Computed values

At the r2SCAN level, gold at the cobalt position (next to 4 Co and 8 Pt) in tetragonal FeCo₂Pt₃Ni₂ (space group P4mm) (25% Au) shows a DOS within ~0.4 eV of EF of 0.750 states/eV per atom, a near-EF spin polarization of -56.80 %, a net spin magnetisation per cell of 17.66 μ_B and a maximum spin magnetic moment on a single atom of 3.074 μ_B.
At the rSCAN level, VMoSi2Ge2 (space group Aem2) shows a DOS within ~0.4 eV of EF of 0.326 states/eV per atom.
At the BEEF-vdW level, sulfur at the oxygen position (site 2 of 5) in monoclinic TaTi₅O₁₂ (space group C2/m) (1 in 24) shows a DOS within ~0.4 eV of EF of 0.507 states/eV per atom.
At the WC level, scandium at the calcium position in tetragonal Ca₂LaIn₉ (space group P4/mmm) (1 in 4) shows a DOS within ~0.4 eV of EF of 0.506 states/eV per atom.
At the HSE06 level, monoclinic Ca₂Y₃S₆ (space group C2/m) (remark: doubtful) shows a DOS within ~0.4 eV of EF of 0.216 states/eV per atom.
At the r2SCAN level, silver at the niobium position (site 2 of 2) in beta-NbPt₃ (1 in 8) shows a DOS within ~0.4 eV of EF of 0.580 states/eV per atom.
According to HSE06, tetragonal Nb₅Se₄ (space group I4/m) (remark: doubtful: the average over energy may be far from the value at the Fermi level itself, and can even change the other way) has a DOS within ~0.4 eV of EF of 0.407 states/eV per atom.
At the r2SCAN level, tetragonal NiIn₃AuAg (space group I4/mmm) shows a DOS within ~0.4 eV of EF of 0.410 states/eV per atom.